Q: What does TPSS give for titanium nitride (TiN)?
A: The electronic density of states near the Fermi level (within about 0.2 eV) is 0.396 states/eV per atom and the mean Fermi speed is 7.482 10⁵ m/s.

Q: What does RPBE give for tetragonal intermetallic FeCo2Ni in P4/mmm, tetragonal (-2% uniaxial strain along [100])?
A: The electronic density of states near the Fermi level (within about 0.2 eV) is 0.843 states/eV per atom, the degree of spin polarisation around EF is -57.57 % and the maximum spin magnetic moment on a single atom is 2.535 μB.

Task: estimate the optB86b-vdW result for rhombohedral Ti2Si3C3Sn2 in R3m, rhombohedral.
Answer: electronic density of states near the Fermi level (within about 0.2 eV) 0.462 states/eV per atom

Task: estimate the PBE result for orthorhombic silver indium tin antimonide (Ag5InSnSb) in Pmm2, orthorhombic.
Answer: electronic density of states near the Fermi level (within about 0.2 eV) 0.305 states/eV per atom

Q: What does PBEsol give for trigonal Cr3TaCN3 in P3m1, trigonal?
A: The electronic density of states near the Fermi level (within about 0.2 eV) is 0.411 states/eV per atom.

Task: estimate the revTPSS result for trigonal zirconium molybdenum nitride (ZrMo3N4) in P-3m1, trigonal (at 6 GPa).
Answer: electronic density of states near the Fermi level (within about 0.2 eV) 0.374 states/eV per atom

Q: What does RPBE give for trigonal nickel tin sulfide (NiSnS2) in P-3m1, trigonal?
A: The electronic density of states near the Fermi level (within about 0.2 eV) is 0.655 states/eV per atom and the mean Fermi speed is 4.939 10⁵ m/s.

Q: What does r2SCAN give for Ba2TiVO6 in P4/mmm (+1% uniaxial strain along [001])?
A: The electronic density of states near the Fermi level (within about 0.2 eV) is 0.183 states/eV per atom, the degree of spin polarisation around EF is 99.97 %, the maximum spin magnetic moment on a single atom is 1.036 μB, the total energy per atom referenced to zero strain is 0.750 meV/atom and the tension-positive uniaxial stress is 2.026 GPa.

Q: What does PBEsol give for trigonal hafnium niobium oxide (Hf2NbO6) in P-3m1, trigonal (-3% biaxial strain in the (0001) plane)?
A: The electronic density of states near the Fermi level (within about 0.2 eV) is 0.532 states/eV per atom, the total energy per atom referenced to zero strain is 18.46 meV/atom and the average in-plane normal stress (+ tensile, − compressive) is -10.14 GPa.

Q: What does WC give for tetragonal intermetallic AgCo2Ni in P4mm, tetragonal (on the lattice of FeCo2Ni)?
A: The electronic density of states near the Fermi level (within about 0.2 eV) is 0.921 states/eV per atom, the mean Fermi speed is 3.171 10⁵ m/s, the degree of spin polarisation around EF is -64.50 % and the maximum spin magnetic moment on a single atom is 1.612 μB.

Q: What does PBEsol give for orthorhombic intermetallic CoNiSn2 in Pmm2, orthorhombic?
A: The electronic density of states near the Fermi level (within about 0.2 eV) is 0.602 states/eV per atom, the mean Fermi speed is 3.072 10⁵ m/s, the degree of spin polarisation around EF is -45.94 % and the maximum spin magnetic moment on a single atom is 0.314 μB.

Task: estimate the r2SCAN result for orthorhombic intermetallic Fe4Co3Ni in Cmmm, orthorhombic.
Answer: electronic density of states near the Fermi level (within about 0.2 eV) 0.808 states/eV per atom, degree of spin polarisation around EF -68.53 % and maximum spin magnetic moment on a single atom 2.996 μB

Task: estimate the PBE result for rhombohedral Sn2Si3C2Ge3 in R3m, rhombohedral (-1.2% biaxial strain in the (0001) plane).
Answer: electronic density of states near the Fermi level (within about 0.2 eV) 0.139 states/eV per atom, total energy per atom referenced to zero strain 3.302 meV/atom and average in-plane normal stress (+ tensile, − compressive) -1.978 GPa

Q: What does PBE give for TaNbVN3 in P3m1 (+1.2% biaxial strain in the (0001) plane) (remark: doubtful)?
A: The electronic density of states near the Fermi level (within about 0.2 eV) is 0.128 states/eV per atom.

Task: estimate the PBE result for hexagonal magnesium gallium antimonide (Mg6GaSb) in P-6m2, hexagonal.
Answer: electronic density of states near the Fermi level (within about 0.2 eV) 0.408 states/eV per atom

Q: What does rSCAN give for rhombohedral zirconium tantalum carbide (ZrTa4C5) in R-3m, rhombohedral (at 15 GPa)?
A: The electronic density of states near the Fermi level (within about 0.2 eV) is 0.256 states/eV per atom.